## zincblende InP (F4̄3m), carbon-sulfur pair (C_P–S_P), charge 0, atom: In with 1 C at 2.21 Å, 2 P at 2.58 Å and 1 S at 2.75 Å, 2.2 Å from the defect
r²SCAN results
Bader charge of In (ground state): 0.94 e
change in the Bader charge of In (from the perfect crystal): 0.12 e

## clean (111) facet of bixbyite-structured In₂O₃, surface In atom (bonded to 5 O, and to N of the adsorbate; 0.9 Å below the adsorbate-free surface's top heavy atom; one of 2 alike) beside intact adsorbed Hf(NEtMe)4, at a coverage of 0.56/nm²
r²SCAN on r²SCAN+rVV10 geometries results
Bader charge of In (ground state): 1.89 e
Bader charge of In (with the core hole, counting its charge): 2.29 e
range of the initial-state In 3d5/2 shifts over the like atoms (highest less lowest): 0.07 eV